Simulation summary

Pt2NiCd (C2/m), +0.5% biaxial strain in the (010) plane | DFT-LDA | a: 9.102 Å | unit cell dimension b: 2.756 Å | unit-cell parameter c: 4.739 Å | volumetric mass density: 16.04 g cm⁻³ | mean distance to the closest neighbouring atom: 2.661 Å | shortest Pt nearest-neighbour distance: 2.635 Å
Sc$_{2}$PbSnO$_{6}$ (R3) | DFT (PBEsol) | m$_{e}$*: 0.75 mₑ
HfZr2TiO8 (Cmmm), -3% biaxial strain in the (001) plane, other dimensions held | DFT (PBE) | lowest ω$_{opt}$(Γ) (< 0 if imaginary): 23.03 cm^-1 | average ε$_{∞}$: 5.590 | static refractive index n(0) averaged over directions: 2.364
δ′-niobium mononitride (P6$_{3}$/mmc) | WC | near-Fermi-level density of states (DOS, window half-width ≈ 0.2 eV): 0.199 states/eV per atom | average band velocity magnitude at E$_{F}$: 4.743 10⁵ m/s